Calculated properties

At the PBE level, Ni2Ge (11-20) in P6_3/mmc (t_film = 6.0 Å) shows a workfunction of 4.80 eV.
In the lab, CaO (Fm-3m) shows a mean surface energy of 1.31 J/m² (296 K, total surface energy, heat of solution). According to WC, the (1 1 0) surface plane of lime (CaO) (t_film = 13.7 Å) (remark: doubtful: it includes the strain energy of another functional's geometry) has a surface formation energy of 1.55 J/m2.